DFT results

Formula, Symmetry, Case, Method, Remark, Result
(001)-oriented ThPd surface, Pnma, d_slab = 5.8 Å, PBEsol, -, electronic DOS in a window of about ±0.2 eV centered on the Fermi energy 1.398 states/eV per atom
(101)-oriented CuBi2 surface, I4/mcm, d_slab = 6.6 Å, PBEsol, doubtful, electronic DOS in a window of about ±0.2 eV centered on the Fermi energy 0.343 states/eV per atom
WPI, P63mc, -, PBE+D3(BJ), -, electronic DOS in a window of about ±0.2 eV centered on the Fermi energy 0.223 states/eV per atom; GH 64.05 GPa; isotropic Young's modulus in the Voigt–Reuss–Hill (VRH) scheme 150.2 GPa; single-crystal elastic constant C11 186.3 GPa; single-crystal elastic constant C12 36.50 GPa; single-crystal elastic constant C13 23.01 GPa
Ti2Nb3CN4, Immm, -, PBE, -, electronic DOS in a window of about ±0.2 eV centered on the Fermi energy 0.420 states/eV per atom
hcp K, -, -, PBE+D3(BJ), -, electronic DOS in a window of about ±0.2 eV centered on the Fermi energy 0.737 states/eV per atom; mean Fermi velocity ⟨vF⟩ 7.957 10⁵ m/s
SbGaSe2Te, Cm, -, LDA, -, electronic DOS in a window of about ±0.2 eV centered on the Fermi energy 0.137 states/eV per atom
Ta2VC3, I4/mmm, -, PBEsol, -, electronic DOS in a window of about ±0.2 eV centered on the Fermi energy 0.393 states/eV per atom; GH 222.2 GPa; isotropic Young's modulus in the Voigt–Reuss–Hill (VRH) scheme 543.5 GPa; single-crystal elastic constant C11 641.8 GPa; single-crystal elastic constant C12 247.4 GPa; single-crystal elastic constant C13 125.5 GPa
RuP, -, "slab model of the (100) surface, thickness of about 8 Å, with substitution of the outermost P by Sb", LDA, -, electronic DOS in a window of about ±0.2 eV centered on the Fermi energy 0.766 states/eV per atom
(001)-oriented B20 NiSi surface, -, d_slab = 6.7 Å, PBE, -, electronic DOS in a window of about ±0.2 eV centered on the Fermi energy 0.380 states/eV per atom
rammelsbergite (NiAs2), -, "(001) face, d_slab = 8.9 Å", r2SCAN, -, electronic DOS in a window of about ±0.2 eV centered on the Fermi energy 0.468 states/eV per atom
YTi2Ga4, I4/mmm, -, optB88-vdW, -, electronic DOS in a window of about ±0.2 eV centered on the Fermi energy 0.724 states/eV per atom
RuNi, -, "slab model of the (100) surface, thickness ≈ 8 Å, indexed as {111} in the underlying cubic cell, Cu substituted for the outermost Ni", LDA, -, electronic DOS in a window of about ±0.2 eV centered on the Fermi energy 1.089 states/eV per atom
LiNiAl2, Fm-3m, -, PBEsol, -, electronic DOS in a window of about ±0.2 eV centered on the Fermi energy 0.251 states/eV per atom; mean Fermi velocity ⟨vF⟩ 9.316 10⁵ m/s
GaAl5, C2/m, "(100) surface, 12.1 Å film", BLYP, "doubtful: the k-mesh, or the interpolation on it, may be too coarse", electronic DOS in a window of about ±0.2 eV centered on the Fermi energy 0.408 states/eV per atom
(111)-oriented W3Ag surface, Pm-3m, d_slab = 9.2 Å, WC, -, electronic DOS in a window of about ±0.2 eV centered on the Fermi energy 0.935 states/eV per atom
(010)-oriented Ni3Te2 surface, P21/m, d_slab = 7.5 Å, r2SCAN, -, electronic DOS in a window of about ±0.2 eV centered on the Fermi energy 0.922 states/eV per atom
(11-20)-oriented CuAl2SiN4 surface, P-6m2, d_slab = 7.9 Å, PBE, -, electronic DOS in a window of about ±0.2 eV centered on the Fermi energy 0.175 states/eV per atom
low-temperature covellite (CuS), -, "(001) face, d_slab = 5.5 Å", PBEsol, -, electronic DOS in a window of about ±0.2 eV centered on the Fermi energy 0.735 states/eV per atom
(111)-oriented Au surface, Im-3m, d_slab = 3.7 Å, PBE+SOC, -, electronic DOS in a window of about ±0.2 eV centered on the Fermi energy 0.395 states/eV per atom
AuCuSb, Pmm2, -, WC, -, electronic DOS in a window of about ±0.2 eV centered on the Fermi energy 0.353 states/eV per atom
(11-20)-oriented Fe2SeTe surface, P-6m2, d_slab = 7.8 Å, PBEsol, -, electronic DOS in a window of about ±0.2 eV centered on the Fermi energy 1.135 states/eV per atom; spin polarisation of the electronic states near the Fermi level -31.70 %; maximum local spin moment 1.577 μ_B
(110)-oriented LaPtGe surface, I41md, d_slab = 7.6 Å, PBEsol, -, electronic DOS in a window of about ±0.2 eV centered on the Fermi energy 0.744 states/eV per atom
SnGe, R-3m, "(0001) surface, 21.5 Å film, hydrogen-capped", PBE, -, electronic DOS in a window of about ±0.2 eV centered on the Fermi energy 0.032 states/eV per atom; surface energy referenced to the bulk and molecular H2 0.414 J/m^2
D022 VNi3, I4/mmm, -, PBEsol, -, electronic DOS in a window of about ±0.2 eV centered on the Fermi energy 0.659 states/eV per atom; mean Fermi velocity ⟨vF⟩ 2.740 10⁵ m/s
ZrSb, -, "slab model of the (001) surface, thickness of about 8 Å, with substitution of the outermost Sb by Ga", PBEsol, -, electronic DOS in a window of about ±0.2 eV centered on the Fermi energy 0.688 states/eV per atom
AgZr2, I4/mmm, -, PBEsol, -, electronic DOS in a window of about ±0.2 eV centered on the Fermi energy 0.623 states/eV per atom; mean Fermi velocity ⟨vF⟩ 4.172 10⁵ m/s
(100)-oriented Ru5Ni surface, Pmn21, d_slab = 5.4 Å, PBE, -, electronic DOS in a window of about ±0.2 eV centered on the Fermi energy 1.618 states/eV per atom
InGaSbAs, P3m1, -, LDA, -, electronic DOS in a window of about ±0.2 eV centered on the Fermi energy 0.124 states/eV per atom
HfZrSe2Te2, C2/m, "nanosheet, 1-layer", PBE+D3(BJ), doubtful, electronic DOS in a window of about ±0.2 eV centered on the Fermi energy 0.194 states/eV per atom
(110)-oriented Cu surface, -, d_slab = 7.5 Å, PBEsol, -, electronic DOS in a window of about ±0.2 eV centered on the Fermi energy 0.322 states/eV per atom
(110)-oriented Mo2CoNi surface, Pmmm, d_slab = 4.3 Å, PBE, -, electronic DOS in a window of about ±0.2 eV centered on the Fermi energy 1.318 states/eV per atom
Ag2Al3, -, "slab model of the (001) surface, film thickness ~10 Å, plane indexed on the ordered lattice", PBE, doubtful, electronic DOS in a window of about ±0.2 eV centered on the Fermi energy 0.406 states/eV per atom